{"formula": "gas-phase EI fragmentation pathway InH2(OH) + e⁻ → InH(OH) + H⁺ + 2e⁻", "xc": "CCSD(T)//ωB97X-D3(BJ)", "remark": "not checked against measurements", "Eth (thermochemical, 0 K) [eV]": 16.55}
{"formula": "pair of neutral Y and Pb atoms in vacuum", "case": "lowest electronic state found, relative to the separate atoms", "xc": "scalar-relativistic CCSD(T)", "remark": "not checked against measurements", "interatomic potential energy U(r) at r = 0.35 Å [eV]": 10793.6, "interatomic potential energy U(r) at r = 0.5 Å [eV]": 3731.7, "interatomic potential energy U(r) at r = 0.6 Å [eV]": 2055.3, "interatomic potential energy U(r) at r = 0.7 Å [eV]": 1213.2, "interatomic potential energy U(r) at r = 0.8 Å [eV]": 734.5, "interatomic potential energy U(r) at r = 0.9 Å [eV]": 453.9}